First-principles data

When a vanadium-on-Ta substitution in orthorhombic tritantalum pentanitride (Wyckoff position 8f, coordinated by 6 N at 2.09 Å on average) is calculated with HSE06 (remark: this method missed its lab check on levels), the photoluminescence linewidth at room temperature for recombination of a valence-band hole with the defect in charge state -1 is 0.55 eV. When Au on a lattice site next to interstitial vanadium in elemental silicon (Si) (charge +2, spin 1, about C2v symmetry, nucleus: Si with 4 Si at 2.35 to 2.36 Å, 4.8 Å from the atom with the most spin, mean of 2 alike) is calculated with PBEsol on HSE06 geometries (remark: the isotropic part lacks core polarization), the isotropic HFCC of ²⁹Si is -7.06 MHz and the axial component b of the ²⁹Si hyperfine tensor (A∥ = a + 2b) is 0.50 MHz. When a free-standing (001) slab of polar orthorhombic (Pca21) HfO₂ with 6 cation layers (bulk P ∥ c, 2 HCl/face taken up in a 26 Å² cell, P+ and P− faces as cut) is calculated with r²SCAN+rVV10 (remark: not checked against measurements; the film left that phase as it relaxed, and what it became depends on the search), the slab energy in excess of the bulk crystal and free HCl at 0 K, divided by the total area of both surfaces is -0.136 J m⁻² and the energy measured from the monoclinic (P21/c) bulk and a reservoir of free HCl at 0 K is 7.8 meV per cation. We ran r2SCAN on interstitial P (Pᵢ) in nickel monosilicide (NiSi) (Pnma, orthorhombic) (non-ground-state site, P on an Si site plus one Si antisite on the Ni sublattice, CN 5 Ni / 2 Si, host Ni displaced, d = 0.29 Å to nearest ideal Si site) and found that its shortest phosphorus-nickel distance is 2.24 Å and its shortest phosphorus-silicon distance is 2.30 Å. We ran r2SCAN on a Ga atom (neighbours O at 1.91, 1.93, 1.98, 2.00 and 2.13 Å; H at 1.73 Å; nearest metal Ga at 2.72 Å; 1.73 Å from the defect) at an O vacancy with one H 2.8 Å away (charge -1; as H on metal; the missing O was bonded to 3 In; the metals nearest to the vacant site are In at 1.9 Å, In at 2.0 Å, In at 2.5 Å, In at 3.1 Å and In at 3.2 Å) in amorphous In-Ga-Zn-O (In:Ga:Zn = 4:2:3) (remark: not checked against measurements; a learned potential made the glass; metals trap two of the electrons, and in HSE06 such forms are almost never as stable as charge +1; without the cell's charged background, about 0.2 eV higher per unit of positive charge; with the core hole its sign may differ) and found that its ΔEB(Ga 1s, initial state) with respect to the pristine-film Ga average is -0.30 eV and its Ga 1s binding energy shift in the initial-state approximation, relative to the same atom without the defect is -0.25 eV. We ran r2SCAN on an extra F atom in amorphous W36Si14N50 (mean over cells, at the most stable site) (remark: a most stable site has a host atom moved to another place, and a lower one may have been missed; a learned potential made the glass) and found that its fluorine–host closest-approach distance is 1.79 Å and its F coordination number is 1.7. We ran ωB97M-V/SMD//B3LYP-D4 with no outer waters on FeBr₂(H₂O)₄⁺ (aq) (high-spin octahedral, S = 5/2) and found that its highest occupied molecular orbital (HOMO) energy is -9.789 eV, its LUMO energy (may be a diffuse state) is -2.034 eV, its continuum solvation free energy ΔG_solv is -388.0 kJ mol⁻¹ and its dipole moment μ about the centre of mass is 19.37 D. We ran optB88-vdW on rev-vdW-DF2 geometries on an ordered monolayer of the thiol C7H8S (R-SH → RS* + H*, R = benzyl, H* on a surface anion) on bare AlN(10-10) (remark: this kind of calculation missed its lab check) and found that its SAM packing density with the lowest energy per adsorbate (2.59 vs 3.24 vs 4.32) is 2.59 molecules/nm². We ran HSE06 on the S–vacancy complex (S_N–V_N) in cubic boron nitride (charge +1, spin 1/2, about Cs symmetry, nucleus: S with 4 B at 1.79 to 1.87 Å, part of the defect, 2.95 Å from the atom with the most spin) (remark: a lower, rearranged state exists) and found that its e²Qq/h of ³³S is -3.92 MHz, its EFG asymmetry parameter η is 0.36, its Voronoi spin population of the atom is 0.017 electrons, its s-orbital spin population in the atom's PAW sphere is 0.002 electrons, its PAW-sphere p spin population of the atom is 0.012 electrons and its d-projected spin magnetization within the atom's PAW sphere is -0.001 electrons. We ran r²SCAN with HSE06 band edges on interstitial Pt (Ptᵢ) in ordered Ga₀.₁₂₅Al₀.₈₇₅N (Cm, monoclinic) (ordered structure, atoms exchanged with the bulk elements) (remark: a lower state may be missing; not converged with the cell's size; not checked against measurements) and found that its formation energy with the Fermi level at midgap is 7.73 eV and its favored charge state for the Fermi level at the gap center is 0.00 e. We ran r²SCAN+rVV10 with HSE06 band edges on interstitial Ta (Taᵢ) in ordered AlSb₀.₇₅As₀.₂₅ (P4̄3m, cubic) (chemically ordered alloy, growth conditions giving the lowest formation energy, Δμ(Ta) = -0.44 eV with respect to elemental Ta) (remark: a lower state may be missing; an unsure finite-size correction; not checked against measurements) and found that its E_f(q = +4, EF = E_VBM) is 2.73 eV and its E_f(q = +3, EF = E_VBM) is 2.05 eV. We ran r2SCAN on a C-on-O substitution (C_O) in ordered Hf₀.₅Zr₀.₅O₂ (Pc, monoclinic) (2Hf+2Zr-coordinated O site (mean 2.19 Å), net spin polarization 1 μB in the +5 charge state and 0 μB in the +4 charge state) (remark: it has rearranged away from the named sites; one charge is never the lowest (negative U); an unsure charge correction; a lower structure may be missing; such barriers missed their lab check, and real ones can be far lower) and found that its Eb,n (classical, CC diagram, q = +5 before capture) is 0.95 eV and its ΔEb for e⁻ capture (Marcus), initial charge state +5 is 0.68 eV. When Fe on C's site in W2C (P-31m) (the lowest of the inequivalent sites) is calculated with r2SCAN, the Bader charge on Fe is -0.53 e, the Fe site moment, m(Fe) is 0 μB, the relaxation volume ΔV_rel is 8.4 Å³ and the shortest iron-tungsten distance is 2.20 Å. We ran ωB97M-V/C-PCM//B3LYP-D4 on the wet-etch step in which aqueous F⁻ breaks the Si-Br bond of Si(SiH₃)₃-Br (a model cluster for silicon previously etched with a halogen) (4 additional explicit water molecules, 1 M etchant, associative mechanism) (remark: this method missed its lab check; rough, as its top isn't a saddle) and found that its Gibbs free energy of activation ΔG‡ at 25 °C for the greatest climb from the reactants or any previously reached minimum is 32.9 kJ mol⁻¹ and its log10 of the per-bond transition state theory rate in s⁻¹ at 25 °C in 1 M etchant is 7.0. When the gas-phase dissociative ionization e⁻ + Sc(OH)(OEt)2 → Sc(OEt)2 + OH⁺ + 2 e⁻ is calculated with r²SCAN-D4//ωB97X-D3(BJ) (remark: not checked against measurements), the thermodynamic threshold (T = 0 K) is 18.25 eV. We ran optB88-vdW//rev-vdW-DF2 on CO₂ adsorbed on the silicon-terminated (112) face of tetragonal WSi₂ already covered with 12.9 oxygen atoms per square nanometer (slab cell with a surface area of 1.24 nm²) (remark: the same calculation in rev-vdW-DF2 missed its lab check on clean surfaces; the surface itself rearranges; the layer rearranges into a higher form than its reference, and a lower one may exist; may include a further rebuilding of the surface) and found that its adsorption energy (negative values indicate binding) is -0.92 eV and its adsorption energy difference from the bare surface (positive if weaker) is 0.04 eV. We ran RPBE ΔSCF on r²SCAN+rVV10 geometries on an N atom (in C6H18N3Ti; bonded to 2 C and Ti) of reacted TiCp(NMe2)3 (split into C6H18N3Ti (on Si and Ti) and C5H5 (on Ti)) on bare (001) surface of C54-TiSi₂ (surface coverage 0.64 nm⁻²) (remark: not checked against measurements; the thin slab distorts; the surface is metastable, as it has a lower form; other products may be lower; a charge-transfer final state, so the main line may lie higher) and found that its core-level N 1s binding-energy shift (relative to N bonded to 2 C and Ti in gaseous TiCp(NMe2)3, after adding the adsorbate-free surface's work function) is -1.21 eV. We ran ωB97M-V//ωB97X-D3(BJ) on the product complex in the MoBr₃ + SiBrCl₃ abstraction channel of the gas-phase MoBr₄ + SiCl₃ reaction (total spin 3/2) (remark: not checked against measurements) and found that its relative enthalpy ΔH at 298 K (isolated reactants taken as zero) is -141.0 kJ mol⁻¹. When a C atom (in C2H3O2; bonded to 3 H and C) of reacted acetic acid (split into C2H3O2 (on Ta) and H (on O)) on amorphous Ta₂O₅ bearing 4.7 OH groups per square nanometer (surface coverage 0.79 nm⁻²) is calculated with r²SCAN+rVV10 (remark: one small patch, and a learned potential made the glass; the surface is metastable, as it has a lower form; other products may be lower), the C–H bond length is 1.09 Å, the interatomic distance between bonded C atoms is 1.50 Å and the height relative to the topmost heavy atom of the surface before adsorption is -0.8 Å. We ran HISS on C on Si's site in β-Si3N4 (P63/m) (net spin 0 μB at charge -2 and 1 μB at charge -3) (remark: one charge is never the lowest (negative U)) and found that its ΔQ in the one-dimensional configuration coordinate diagram (-2/-3) is 5.60 amu^½ Å and its maximum ionic displacement between the -2 and -3 charge states is 0.89 Å. When the O-site Cl dopant in a-In₂O₃ (mean value over the sites) is calculated with HSE06 + transition-state theory with r²SCAN prefactors (remark: a learned potential made the glass; not checked against measurements; a lower hop is often missed; one hop doesn't show how mobile it is), the log10 of the lowest-barrier hop rate per second, charge +1, Cl moving to another site, at 100 °C is -1.4, the log10 of the lowest-barrier hop rate per second, charge +1, Cl moving to another site, at 250 °C is 2.9 and the log10 of the lowest-barrier hop rate per second, charge +1, Cl moving to another site, at 400 °C is 5.2. When a Se-on-O substitution (Se_O) in zinc monoxide (ZnO) (total magnetic moment 1 μB for q = +1 and 0 μB for q = 0) is calculated with HISS (remark: such values missed their lab check), the emission bandwidth at 0 K for electron capture by a center of charge +1 is 0.41 eV. When a struck Te lattice atom in diantimony tritelluride (Sb₂Te₃) (tetradymite, 140-atom cell, T = 0 K, lattice relaxed with r2SCAN+rVV10, knock-on atom with 3 Sb neighbours, launched along [0.09 0.91 -1 0.08], 16° from pointing straight at a bonded neighbour, 0.8 Å miss distance from the Sb atom 2.9 Å ahead) is calculated with r²SCAN molecular dynamics (remark: not checked against measurements; from the kinematics of one head-on collision with a free atom), the minimum hydrogen ion kinetic energy to reach the recoil threshold for any stable defect is 527 eV, the minimum helium ion kinetic energy to reach the recoil threshold for any stable defect is 139 eV, the minimum boron ion kinetic energy to reach the recoil threshold for any stable defect is 56.9 eV, the minimum fluorine ion kinetic energy to reach the recoil threshold for any stable defect is 36.3 eV, the minimum argon ion kinetic energy to reach the recoil threshold for any stable defect is 22.6 eV and the minimum arsenic ion kinetic energy to reach the recoil threshold for any stable defect is 17.6 eV. We ran HISS on interstitial H (Hᵢ) in 3C-carborundum (spin-polarized, total moment 1 μB at charge state 0 and 0 μB at charge state -1, not the lowest-energy structure but a metastable one at charge state 0) (remark: one charge is never the lowest (negative U); from an extrapolated curve; such barriers missed their lab check, and real ones can be far lower) and found that its classical hole trapping barrier from configuration-coordinate potential energy curves, defect charge -1 before capture is 0.23 eV. We ran rev-vdW-DF2 on the CsCl-type IrAl(110) / one sheet of graphene / CsCl-type IrAl(110) junction (layers from the bottom up, 4:10:4 surface unit cells, at most 1.4% strain, close-packed rows turned 6° then 6° layer by layer, zigzag rows for the sheet) (remark: the same calculation in r2SCAN missed its lab check; an idealized interface) and found that its work of adhesion (between the graphene and the upper IrAl) is 0.38 J/m². When Sc-Mo co-doped m-HfO₂ (P21/c), 6.25 cat% Sc and 3.12 cat% Mo (relaxed lattice parameters and positions (zero stress), one Hf₂₉Sc₂MoO₆₄ SQS, no configurational averaging) is calculated with r²SCAN+rVV10 (remark: not checked against measurements), the shortest lattice parameter of the pseudocubic cell is 5.081 Å, the median of the three pseudocubic lattice parameters is 5.176 Å and the max(apc, bpc, cpc) is 5.254 Å. When interstitial O in amorphous InGaZnO4 (cooled at 3 K/ps) (at a site where it rests at charge 0 as a peroxide ion, with O bonded to Ga at 2.01 Å, In at 2.19 Å, In at 2.30 Å, and O bonded to Zn at 1.96 Å, In at 2.42 Å) is calculated with r2SCAN (remark: a learned potential made the glass; not checked against measurements, and a related check on crystals missed; a single hole may be bound too weakly; one site in one model), the effective correlation energy U is -0.04 eV. We ran r2SCAN on an In atom (bonded to 6 O; 3.78 Å from the defect) at an O vacancy holding one H (charge -1; as H on metal; the missing O was bonded to 2 In and 1 Ga; nearest metals Ga at 2.0 Å, In at 2.4 Å, In at 2.4 Å, Zn at 3.1 Å and Ga at 3.1 Å) in amorphous In-Ga-Zn-O (In:Ga:Zn = 2:1:3) (remark: not checked against measurements; a learned potential made the glass; it may ionize in a larger cell; metals trap two of the electrons, and in HSE06 such forms are almost never as stable as charge +1; includes a lasting rearrangement of the glass; without the cell's charged background, about 0.2 eV higher per unit of positive charge; with the core hole its sign may differ) and found that its ΔEB(In 1s, initial state) with respect to the pristine-film In average is -0.63 eV and its In 1s binding energy shift in the initial-state approximation, relative to the same atom without the defect is -0.39 eV. When water-induced Si–O bond scission in aqueous Si(OSiH₃)₂F-OSiH₃ (a molecular model of SiO₂) (3 additional explicit water molecules, pure water, associative mechanism) is calculated with LC-ωPBE-D3(BJ)/SMD//B3LYP-D4 (remark: this method missed its lab check), the Gibbs free energy of the fourth intermediate (adduct) relative to the separated reactants at 25 °C is 49.6 kJ mol⁻¹. We ran RPBE//r²SCAN+rVV10 on the reaction AlCl3(py)2* + 3 H* (on O) → Al vacancy holding 3 H + AlCl3(py)2(g) (py = pyridine) at a top Al atom (originally bonded to 3 O) on clean amorphous Al₂O₃ surface (1.11 nm² slab cell) (remark: not checked against measurements; a state may be metastable; crowded by its periodic images; one patch of a glass that a learned potential made) and found that its desorption energy of the etching product is 0.27 eV. We ran DD-r²SCAN on a Fe-on-Ti substitution (Fe_Ti) in rutile (titanium(IV) oxide) (total magnetic moment 4 μB for q = 0 and 5 μB for q = -1) (remark: depends on the cell's size; from an extrapolated curve; such barriers missed their lab check, and real ones can be far lower) and found that its Eb,n (classical, CC diagram, q = 0 before capture) is 0.39 eV and its ΔEb for e⁻ capture (Marcus), initial charge state 0 is 0.56 eV. When CH3CHOH adsorbed on Ru(0001) precovered with 1.3 dmpd per nm² (1.59 nm² cell, dmpd: 2,4-dimethylpentadienyl) is calculated with r²SCAN+rVV10//rev-vdW-DF2 (remark: the same calculation in rev-vdW-DF2 missed its lab check on clean surfaces), the formation energy (gas-phase references: CH₄, H₂O, H₂) is 1.37 eV.